Within rVV10, Ti$_2$Mo$_2$SSe$_7$ (space group P3m1, no. 156) is found to have a lowest optical phonon at the zone centre (negative if imaginary) of 13.67 cm⁻¹.